C24H30N6O6S4 (#2) was studied in r2SCAN+rVV10, where its mean Bader charge (C) equals 0.09 e, its mean Bader charge (H) equals 0.24 e, its mean Bader charge (O) equals -1.42 e, its mean Bader charge (N) equals -1.33 e and its mean Bader charge (S) equals 1.81 e. Within r2SCAN, AuRu2La5 (#140) is found to have a mean Bader charge (La) of 1.04 e, a mean Bader charge (Ru) of -1.68 e and a mean Bader charge (Au) of -1.86 e. MgCrF5 (P21/c) was studied in r2SCAN+U, where its mean Bader charge (Mg) equals 1.81 e, its mean Bader charge (Cr) equals 2.09 e and its mean Bader charge (F) equals -0.78 e. PuKCsF6 (#163) was studied in r2SCAN+U, where its mean Bader charge (Cs) equals 0.95 e, its mean Bader charge (K) equals 0.91 e, its mean Bader charge (Pu) equals 2.72 e and its mean Bader charge (F) equals -0.76 e.